First-principles data

Calculations on a surface Mg atom (bonded to 5 O; 2.2 Å below the adsorbate-free surface's top heavy atom) beside intact adsorbed ZrCl4 on bare MgO(100) (coverage 0.71 per nm²) with r2SCAN on r2SCAN+rVV10 geometries (remark: a bond of the surface opens) yield a ground-state QTAIM charge of Mg of 1.66 e and an atoms-in-molecules (AIM) charge on Mg with the core vacancy present and its charge counted of 2.26 e.